When coloradoite (HgTe) (ε_biax = +1.2% in the (001) plane) is calculated with Stillinger-Weber (force field), the energy relative to the unstrained cell is 1.430 meV/atom and the mean in-plane stress, positive in tension is 0.562 GPa.
When Ga5PAsSb3 (space group No. 160) (ε_biax = +0.8% in the (10-10) plane) is calculated with PBEsol, the energy relative to the unstrained cell is 1.115 meV/atom and the mean in-plane stress, positive in tension is 0.884 GPa.
When InGa5Sb6 (space group No. 146) (ε_biax = +2% in the (0001) plane) is calculated with r2SCAN, the energy relative to the unstrained cell is 8.740 meV/atom and the mean in-plane stress, positive in tension is 2.206 GPa.
When CaNiF6 (space group R-3) (+3% uniaxial strain along [1-100]) is calculated with PET-MAD-S 1.6+D3(BJ) (machine-learned potential), the energy relative to the unstrained cell is 0.785 meV/atom and the uniaxial stress, positive in tension is 0.676 GPa.
We ran optB86b-vdW on FrCsAt2 (space group No. 123) (ε_biax = +1.6% in the (001) plane) and found that its energy relative to the unstrained cell is 1.979 meV/atom and its mean in-plane stress, positive in tension is 0.394 GPa.
When Mg2BrI3 (space group Pm) (+3% uniaxial strain along [010]) is calculated with r²SCAN+D3(BJ), the energy relative to the unstrained cell is 3.970 meV/atom and the uniaxial stress, positive in tension is 1.258 GPa.
We ran PET-MAD-S 1.6 (machine-learned potential) on SiGe4C (space group P3m1) (+0.75% uniaxial strain along [1-100]) and found that its energy relative to the unstrained cell is 0.367 meV/atom and its uniaxial stress, positive in tension is 0.899 GPa.
We ran PET-OMat-S (machine-learned potential) on GaBNP (space group No. 156) (ε_biax = -1.2% in the (0001) plane) and found that its energy relative to the unstrained cell is 4.254 meV/atom and its mean in-plane stress, positive in tension is -4.819 GPa.
When rhombohedral Ca3SiO5 (space group R3m) (+0.5% uniaxial strain along [0001]) is calculated with rigid-ion Morse (force field), the energy relative to the unstrained cell is 0.138 meV/atom and the uniaxial stress, positive in tension is 0.620 GPa.
When Sr2NbO4 (space group No. 139) (uniaxial [110] strain of +2%, laterally clamped) is calculated with MACE-MPA-0 (machine-learned potential), the energy relative to the unstrained cell is 3.006 meV/atom and the uniaxial stress, positive in tension is 3.118 GPa.
When SrCO3 (space group No. 160) (uniaxially strained by -1.5% along [0001]) is calculated with SevenNet-0 (machine-learned potential), the energy relative to the unstrained cell is 0.433 meV/atom and the uniaxial stress, positive in tension is -0.696 GPa.
When Ba2AlNbO6 (space group No. 225) (uniaxial [111] strain of +3%, laterally clamped) is calculated with MACE-MPA-0 (machine-learned potential), the energy relative to the unstrained cell is 10.84 meV/atom and the uniaxial stress, positive in tension is 8.518 GPa.
When MgZn3Se3Te (space group P3m1) (+1% biaxial strain in the (11-20) plane, other dimensions held) is calculated with PET-OMAD-S (machine-learned potential), the energy relative to the unstrained cell is 1.878 meV/atom and the mean in-plane stress, positive in tension is 1.192 GPa.
When BeZnTe2 (space group R3m) (+1.2% biaxial strain in the (0001) plane) is calculated with mBEEF, the energy relative to the unstrained cell is 3.652 meV/atom and the mean in-plane stress, positive in tension is 1.616 GPa.
We ran r2SCAN on In5AlAs6 (space group No. 156) (uniaxially strained by -1.5% along [1-100]) and found that its energy relative to the unstrained cell is 1.599 meV/atom and its uniaxial stress, positive in tension is -1.234 GPa.
We ran SevenNet-0 (machine-learned potential) on CsInBr3 (space group Imm2) (-4.5% biaxial strain in the (001) plane, other dimensions held) and found that its energy relative to the unstrained cell is 11.84 meV/atom and its mean in-plane stress, positive in tension is -1.029 GPa.
We ran PET-OMat-S (machine-learned potential) on VMnAl2 (space group No. 216) (uniaxially strained by -3% along [110]) and found that its energy relative to the unstrained cell is 4.981 meV/atom and its uniaxial stress, positive in tension is -3.891 GPa.
We ran r2SCAN on LaYMo2N6 (space group No. 38) (ε_biax = -1.5% in the (010) plane) and found that its energy relative to the unstrained cell is 4.477 meV/atom and its mean in-plane stress, positive in tension is -3.322 GPa.
When Cu2ZnSnSe3Te (space group No. 8) (ε_biax = +1.2% in the (001) plane) is calculated with HSE06, the energy relative to the unstrained cell is 1.539 meV/atom and the mean in-plane stress, positive in tension is 0.820 GPa.
When MgCdPt2In2 (space group No. 115) (ε_biax = +2% in the (001) plane) is calculated with HSE06 (remark: doubtful), the energy relative to the unstrained cell is 4.635 meV/atom.
We ran PBEsol+D3(BJ)-ATM on Mg4TeSe3 (space group Pm-3m) (-1% biaxial strain in the (111) plane) and found that its energy relative to the unstrained cell is 1.742 meV/atom and its mean in-plane stress, positive in tension is -1.358 GPa.
We ran r²SCAN-L on Al4NSb3 (space group No. 121) (uniaxially strained by +3% along [110]) and found that its energy relative to the unstrained cell is 6.077 meV/atom and its uniaxial stress, positive in tension is 2.856 GPa.
We ran PBEsol on Rb2Cu2HfS4 (space group No. 21) (uniaxially strained by -1.5% along [001]) and found that its energy relative to the unstrained cell is 1.248 meV/atom and its uniaxial stress, positive in tension is -1.151 GPa.
We ran SevenNet-l3i5 (machine-learned potential) on ZrGeSb (space group No. 129) (uniaxial [001] strain of +2%, laterally clamped) and found that its energy relative to the unstrained cell is 4.742 meV/atom and its uniaxial stress, positive in tension is 3.451 GPa.